non-crystalline In-Ga oxide of metal composition In:Ga = 1:2, O atom (bonded to 1 In and 3 Ga; 3.41 Å from the defect) at interstitial H (charge +1; as a hydroxyl; nearest metals Ga at 2.2 Å, Ga at 2.4 Å, Ga at 2.7 Å, Ga at 2.7 Å and Ga at 2.8 Å); r²SCAN (remark: such values missed their lab check; a learned potential made the glass; includes a lasting rearrangement of the glass); electric quadrupole coupling constant C_Q of the O-17 nucleus 2.97 MHz; quadrupole asymmetry parameter η 0.86
acetic acid adsorbed on graphite(0001), intact molecule, surface coverage 0.77 nm^-2; RPBE-D3//r²SCAN+rVV10; adsorption energy E_ads (negative = exothermic) -0.30 eV
ruthenium monosilicide in Pm-3m, under (123)[-1-11] shear, all other stress components relaxed; r²SCAN (remark: past the first instability in r2SCAN); strain along the plane normal under 17.5% shear 1.0 %; strain along the plane normal under 21% shear 1.9 %; strain along the plane normal under 24.5% shear 2.7 %
layered hexagonal (held flat) AlN with Zr on 6.25% of the cation sites and compensating vacancies on 2.08% of the cation sites, clamped to the wurtzite phase's (0001) plane at 0% biaxial strain, one quasi-random Al44Zr3N48 cell; r²SCAN+rVV10; mean net Bader charge of Al 2.52 e; mean net Bader charge of Zr 2.31 e; mean net Bader charge of N -2.46 e
the aqueous oxidation of the Ge-Si bond of GeH(OH)2-SiH3 (a cluster model of SiGe) by H2O2, 3 further explicit waters, etchant at 1 mol/L, a second alternative to the lowest path found, multistep oxidation; r²SCAN-D4/SMD//B3LYP-D4 (remark: this method missed its lab check; rough, as a constrained structure stands in for a saddle; ωB97M-V's barriers for Ge and SiGe are far above those from measured etch rates); free energy of activation ΔG_act (25 °C, max. rise from reactants or any prior minimum) 71.3 kJ mol⁻¹
the reaction CHCHCHCHCCH* + O* → CHCHCCHCCH* + OH* on Ir(100); r²SCAN+rVV10//rev-vdW-DF2 (remark: the same calculation in rev-vdW-DF2 missed its lab check); Ea relative to separately adsorbed reactants 1.27 eV
AlH2Cl(ads) → AlHCl(ads) + H(ads) on RuAl(110) with mixed Al/Ru termination; RPBE//rev-vdW-DF2 (remark: this method puts whole depositions too far uphill); reaction energy relative to isolated adsorbed species, without coadsorbate interactions 0.05 eV
Si vacancy near the HfSiO4/Si(001) interface, Si side of interface 1 (upper Si(001) face adjoining HfSiO4), depth 4.6 Å, site with 4 Si neighbors; TASK (remark: one site in one model; a nearby site is lower; a lower state of another sort isn't counted; not converged with the cell's size; the same calculation in HSE06 missed its lab check); thermodynamic transition level ε(0/-1) relative to the Si valence band maximum 0.63 eV; thermodynamic transition level ε(-1/-2) relative to the Si valence band maximum 0.93 eV
Nb(CH3)3Cl2/Si-terminated NbSi2(10-12) with an I precoverage of 5.2 nm⁻², 1.53 nm² of surface per periodic cell; optB88-vdW//rev-vdW-DF2 (remark: the same calculation in rev-vdW-DF2 missed its lab check on clean surfaces); E_ads (negative if bound) -0.82 eV
the reaction HCOOH* → HCOO* + H* on Ru(0001) precovered with 2.9 CH2CHCH2 per nm², 1.02 nm² cell; rev-vdW-DF2 (remark: this method missed its lab check on clean surfaces' barriers); activation barrier relative to the adsorbed reactant 0.10 eV; reverse activation barrier from the separately adsorbed products 1.36 eV; transition-state destabilisation relative to the clean surface, both energies referenced to the gas (positive = less stable) -0.17 eV
amorphous mixed oxide of indium, gallium and zinc in the atomic proportions 2:3:1, O atom (bonded to 1 In, 1 Ga and 2 Zn; 3.13 Å from the defect) at interstitial H (charge -1; as H on metal; nearest metals Zn at 1.6 Å, Zn at 1.8 Å, In at 2.6 Å, Ga at 3.1 Å and Ga at 3.4 Å); LAK on r²SCAN geometries (remark: such values missed their lab check; a learned potential made the glass; usually not the lowest form at this charge; includes a lasting rearrangement of the glass); electric quadrupole coupling constant C_Q of the O-17 nucleus 1.84 MHz
amorphous InGaZnO4 quenched at 3 K/ps, O atom (of those within 4 Å) whose 1s level changes most at an O vacancy (charge +2); r²SCAN with a full core hole (remark: such values missed their lab check; a learned potential made the glass; some sites aren't minima in HSE06; some sites include a lasting rearrangement of the glass); site-averaged O K-edge XANES centroid for O coordinated by 1 In + 1 Ga + 1 Zn (4 sites, range 528–548 eV, broadening 1 eV, aligned to the experimental ZnO peak) 538.57 eV; site-averaged O K-edge XANES centroid for O coordinated by 1 In + 1 Ga + 2 Zn (4 sites, range 528–548 eV, broadening 1 eV, aligned to the experimental ZnO peak) 538.73 eV; O K-edge XANES onset energy shift with respect to the same atom in the defect-free host, 38-site average -0.13 eV; displacement of the oxygen K-edge absorption threshold energy from the same atom's defect-free value, minimum over 38 sites -1.34 eV; O K-edge absorption onset shift relative to the same atom without the defect, maximum over 38 sites 1.14 eV; 1σ scatter of the energy shift of the O K-edge XAS onset over 38 sites 0.56 eV
monoclinic hafnium dioxide in P2_1/c, Ca–N defect pair (Ca_Hf–N_O), charge +2, spin 1/2, on the O site with 3 Hf at a mean 2.08 Å, about C1 symmetry, nucleus: O with 3 Hf at 2.13 to 2.20 Å and 1 Ca at 2.32 Å, 2.68 Å from the atom with the most spin; HSE; isotropic hyperfine parameter a for ¹⁷O -3.04 MHz; axial component of the ¹⁷O hyperfine tensor, (A∥ − A_iso)/2 -3.20 MHz; ¹⁷O quadrupole coupling constant 1.29 MHz; η 0.34; net spin within the atom's Voronoi cell 0.018 electrons; p contribution to the site's PAW-sphere spin magnetisation 0.014 electrons
monoclinic zirconium oxide, C–Sc defect pair (C_O–Sc_Zr), charge 0, spin 1/2, on the O site with 3 Zr at a mean 2.09 Å, about C1 symmetry, nucleus: O with 4 Zr at 2.12 to 2.30 Å, 2.64 Å from the atom with the most spin; DD-PBE0 on HSE06 geometries (remark: this charge is never the stable one); isotropic hyperfine parameter a for ¹⁷O -19.2 MHz; axial component of the ¹⁷O hyperfine tensor, (A∥ − A_iso)/2 -4.91 MHz; ¹⁷O quadrupole coupling constant -0.79 MHz; net spin within the atom's Voronoi cell 0.037 electrons
InGaAs2, recoiling As atom, CuAu-ordered zinc blende structure, bonded to 2 Ga and 2 In, 144-atom cell at 0 K, kicked along [-1 0.25 0.08], 41° from pointing at a bonded neighbour, on a line that passes 1.6 Å from the Ga atom 1.9 Å ahead, one trajectory after a recoil of 17.2 eV; r²SCAN molecular dynamics; displacement of the primary knock-on atom from its lattice site at 677.07 fs 4.10 angstrom
gas-phase ligand exchange between PtCl2(CO)2 and In(CH3)3 to form Pt(CH3)Cl(CO)2 and In(CH3)2Cl; ωB97X-D3(BJ); 298 K reaction entropy at 1 bar -0.7 J/(mol K); zero-point vibrational energy contribution to the heat of reaction 5.4 kJ mol⁻¹
clean Si(100)-p(2×2) surface with asymmetric dimers, surface Si atom (bonded to 3 Si, and to N of the adsorbate; 0.4 Å below the adsorbate-free surface's top heavy atom) beside reacted SiH2(NEt2)2 (split into C4H12NSi (on Si) and C4H10N (on Si)), 0.42 nm⁻² coverage; PBEsol ΔSCF on r²SCAN+rVV10 geometries (remark: its lab check passed, but had no case like this; other products may be lower); BE(Si 2p3/2) relative to E_vac of the surface prior to adsorption (single-line experimental calibration) 105.16 eV; Si 2p3/2 CLS relative to the substrate component 0.82 eV
Cu(111) clean surface, reaction BH3 → BH2* + H* (dissociative adsorption), cell cross-section 0.88 nm² parallel to the surface; rev-vdW-DF2//r²SCAN+rVV10 (remark: not checked against measurements); E_ads before reaction (negative = bound) -1.35 eV; ΔE_rxn from the separated reactants to the product -0.88 eV; product energy referenced to the separated reactants, at the energetically preferred site found -0.95 eV
3C-carborundum in F-43m, substitutional Mn on the Si site, 3C polytype, charge 0, spin 3/2, about Cs symmetry, nucleus: Mn with 4 C at 1.97 to 1.99 Å, part of the defect and with the most spin; PBEsol on HSE06 geometries; net spin within the atom's Voronoi cell 2.576 electrons
rutile titanium(IV) oxide in P4_2/mnm, substitutional Pd on the Ti site, charge -2, spin 1, about D2h symmetry, nucleus: Ti with 6 O at 1.86 to 2.03 Å, 3.53 Å from the atom with the most spin, mean of 4 alike; HSE; net spin within the atom's Voronoi cell 0.021 electrons; d-projected spin magnetization within the atom's PAW sphere 0.021 electrons
carbon-doped InAlP2 (P-4m2) with [C_Al] = 1.4×10²¹ cm⁻³ (12.5% of that sublattice), ordered alloy host, neutral periodic dopants, undoped r2SCAN lattice kept, Wyckoff site symmetry m, no SOC; TASK on r²SCAN geometries (remark: not checked against measurements; another form is close in energy, and other methods may prefer it; the valence band edge is ill-defined); calculated mean energy of the second-lowest minority-spin in-gap impurity band relative to the VBM 1.71 eV; calculated minimum of the second-lowest minority-spin dopant-induced band in the gap relative to the valence band maximum 1.58 eV; calculated top of the second-lowest minority-spin impurity band in the gap above the valence band edge 1.79 eV; filling fraction of the second-lowest in-gap impurity band in the minority-spin channel 0.0 %; fraction on C of the second-lowest minority-spin impurity band in the band gap 34 %; proportion of the second-lowest in-gap impurity band localised on the neighbours of C (minority spin) 21 %
α-cristobalite SiO2(101) surface with 4.9 single silanol groups per nm², C atom (in C9H17N2O3Zr; bonded to H, 2 C and Zr; C-C 1.42 to 1.49 Å, C-Zr 2.43 Å; one of 2 alike) of the adsorbed product of the step O-Zr(C5H5)(NMe2)2* + O3 → O-Zr(NMe2)2(C5H5O3)* (earlier: ZrCp(NMe2)3 binds at O-H and loses NMe2 as HNMe2), 0.61 nm⁻² coverage; r²SCAN ΔSCF on r²SCAN+rVV10 geometries (remark: its lab check passed, but had no case like this; the product may have lower forms); BE(C 1s) relative to E_vac of the surface prior to adsorption (single-line experimental calibration) 289.85 eV
gallium monoarsenide, C–Te defect pair (C_As–Te_As), charge 0, Cs symmetry, local vibrational mode: the 2nd highest of 3; r²SCAN; harmonic isotopic shift Δν relative to ¹²C on ¹³C labeling of the defect's C atom -20.8 cm⁻¹
3-layer stack of α-In2Se3-type Ga2Se3 (fourfold side down) in AbBcA BaAcB AbBcA stacking, sites labeled bottom to top, uppercase for anions and lowercase for cations; r²SCAN+rVV10 (remark: not checked against measurements; rough, as the gap is nearly or fully closed); interlayer binding energy per unit area per interface 16.82 meV/Å²; potential step (top vacuum minus bottom vacuum) -2700.6 mV; vertical electric polarisation P_2D (upwards taken as positive) -23.912 pC/m